DFT results

DFT (r2SCAN) predicts that Al2Zn3Ag3 (No. 12) has a unscreened plasma energy of free electrons of 6.33 eV, a least unscreened plasma energy over polarisations of 5.47 eV, a lowest plasmon of 11.67 eV, a plasmonic quality −ε1/ε2 at 633 nm of 0.52, a sunlight absorbed by an opaque piece of 25 % and a daylight through a 10 nm film of 14 %.

DFT (r2SCAN) predicts that rock-salt AmP has a unscreened plasma energy of free electrons of 3.06 eV, a lowest plasmon of 12.34 eV, a sunlight absorbed by an opaque piece of 63 %, a daylight through a 10 nm film of 51 % and a mean interband ε2 from 800 to 2500 nm of 10.

DFT (r2SCAN) gives CuTa (No. 59) a unscreened plasma energy of free electrons of 4.37 eV, a least unscreened plasma energy over polarisations of 3.39 eV, a lowest plasmon of 18.51 eV, a sunlight absorbed by an opaque piece of 44 %, a daylight through a 10 nm film of 18 % and a width of hyperbolic range of 0.00 eV.

DFT (r2SCAN) predicts that Ag6Pt2Pd (No. 12) has a unscreened plasma energy of free electrons of 5.46 eV, a least unscreened plasma energy over polarisations of 5.12 eV, a plasmonic quality −ε1/ε2 at 633 nm of 0.23, a sunlight absorbed by an opaque piece of 35 %, a daylight through a 10 nm film of 27 % and a width of hyperbolic range of 0.00 eV.

DFT (r2SCAN) predicts that InPd4Ta (No. 12) has a unscreened plasma energy of free electrons of 4.43 eV, a least unscreened plasma energy over polarisations of 3.58 eV, a sunlight absorbed by an opaque piece of 42 %, a daylight through a 10 nm film of 22 %, a width of hyperbolic range of 0.00 eV and a mean interband ε2 from 800 to 2500 nm of 36.

DFT (r2SCAN) predicts that Ga3CuSc3Ge2 (No. 189) has a unscreened plasma energy of free electrons of 3.66 eV, a least unscreened plasma energy over polarisations of 3.30 eV, a lowest plasmon of 15.29 eV, a sunlight absorbed by an opaque piece of 43 %, a daylight through a 10 nm film of 20 % and a width of hyperbolic range of 0.00 eV.

r2SCAN+rVV10 predicts that Pt2Ba6NBr3 (No. 12) has a unscreened plasma energy of free electrons of 1.07 eV, a least unscreened plasma energy over polarisations of 0.96 eV, a lowest plasmon of 0.99 eV, a width of clear window above plasmon of 0.00 eV, a sunlight absorbed by an opaque piece of 77 % and a daylight through a 10 nm film of 75 %.

DFT (r2SCAN) gives CoMnGe (No. 189) a unscreened plasma energy of free electrons of 3.22 eV, a least unscreened plasma energy over polarisations of 3.01 eV, a lowest plasmon of 18.93 eV, a sunlight absorbed by an opaque piece of 46 %, a daylight through a 10 nm film of 18 % and a width of hyperbolic range of 0.00 eV.

r2SCAN+rVV10 predicts that TlK2SeS (No. 11) has a unscreened plasma energy of free electrons of 2.89 eV, a least unscreened plasma energy over polarisations of 0.12 eV, a lowest plasmon of 2.15 eV, an interband onset of 2.59 eV, a width of clear window above plasmon of 0.44 eV and a sunlight absorbed by an opaque piece of 68 %.

r2SCAN+rVV10 gives Bi3Ni (No. 62) a unscreened plasma energy of free electrons of 3.33 eV, a least unscreened plasma energy over polarisations of 2.43 eV, a lowest plasmon of 15.64 eV, a plasmonic quality −ε1/ε2 at 633 nm of 0.01, a sunlight absorbed by an opaque piece of 38 % and a daylight through a 10 nm film of 18 %.

DFT (r2SCAN) gives GaAg3La (No. 8) a unscreened plasma energy of free electrons of 3.51 eV, a least unscreened plasma energy over polarisations of 3.17 eV, a lowest plasmon of 10.48 eV, a plasmonic quality −ε1/ε2 at 633 nm of 0.57, a sunlight absorbed by an opaque piece of 37 % and a daylight through a 10 nm film of 32 %.

DFT (r2SCAN) predicts that AlW6Ge (No. 200) has a unscreened plasma energy of free electrons of 5.36 eV, a lowest plasmon of 22.60 eV, a sunlight absorbed by an opaque piece of 41 %, a daylight through a 10 nm film of 13 % and a mean interband ε2 from 800 to 2500 nm of 33.

DFT (r2SCAN) predicts that Ti2Pd3Au6 (C2/m) has a unscreened plasma energy of free electrons of 2.96 eV, a least unscreened plasma energy over polarisations of 2.59 eV, a lowest plasmon of 22.12 eV, a sunlight absorbed by an opaque piece of 42 %, a daylight through a 10 nm film of 15 % and a width of hyperbolic range of 0.00 eV.

DFT (r2SCAN) predicts that PtRh2Mg5 (No. 55) has a unscreened plasma energy of free electrons of 3.74 eV, a least unscreened plasma energy over polarisations of 3.45 eV, a lowest plasmon of 13.64 eV, a plasmonic quality −ε1/ε2 at 633 nm of 0.15, a sunlight absorbed by an opaque piece of 38 % and a daylight through a 10 nm film of 26 %.

DFT (r2SCAN) gives AlIn3Au12 (No. 123) a unscreened plasma energy of free electrons of 7.69 eV, a least unscreened plasma energy over polarisations of 7.51 eV, a plasmonic quality −ε1/ε2 at 633 nm of 1.2, a sunlight absorbed by an opaque piece of 23 %, a daylight through a 10 nm film of 34 % and a width of hyperbolic range of 0.00 eV.

DFT (r2SCAN) predicts that Ca3Ni6Zn2 (Im-3m) has a unscreened plasma energy of free electrons of 2.16 eV, a lowest plasmon of 12.45 eV, a plasmonic quality −ε1/ε2 at 633 nm of 0.10, a sunlight absorbed by an opaque piece of 41 %, a daylight through a 10 nm film of 22 % and a mean interband ε2 from 800 to 2500 nm of 40.